First-principles data

When Mg3SiGe in Pmc21 is calculated with LAK (remark: doubtful: it includes the strain energy of another functional's geometry), the energy of mixing from Mg3Si2 and Mg3Ge2 in the P4/mbm structure is 5.840 meV/atom.